formula, theory, remark, specific resistance [fΩ m²], "⟨R⟩, average electron reflection probability [%]", specific Landauer conductance (per unit area) [×10¹⁵ S/m²]
(1 1 -2 10)[1-100] symmetric tilt grain boundary of hcp Ru, r2SCAN + Landauer transport, this method missed its lab check; may not be converged, 0.753, 56.7, 0.7527